Calculated properties

compound, case, functional, remark, ΔE_vac (adsorbate-covered minus adsorbate-free surface) [eV]
pristine (1̄11) facet of m-HfO₂, "adsorbed product of the step SiMe3(NMe2) → SiMe3* + NMe2*, coverage 0.76 per nm²", r2SCAN on r2SCAN+rVV10 geometries, the product may have lower forms, -0.64
amorphous SiO₂ with a surface OH density of 4.1 nm⁻², "reacted CF2 (inserted into a surface Si-O bond), coverage 0.69 per nm²", r2SCAN on r2SCAN+rVV10 geometries, "one small patch, and a learned potential made the glass; the surface is metastable, as it has a lower form; other products may be lower", 0.34
amorphous Al₂O₃ with a surface OH density of 7.2 nm⁻², "intact adsorbed trimethyl(pyrrolidino)silane, coverage 0.90 per nm²", r2SCAN on r2SCAN+rVV10 geometries, "one small patch, and a learned potential made the glass; the surface is metastable, as it has a lower form; a bond of the surface opens", -0.97
"Si(100)-(2×1), with one Cl on each dimer atom", "reacted Sn(NMe2)4 (split into C4H12Cl2N2Sn (with Cl2 from the slab, with no bond to the surface) and 2 × C2H6N (on Si)), coverage 0.85 per nm²", r2SCAN on r2SCAN+rVV10 geometries, other products may be lower, -0.71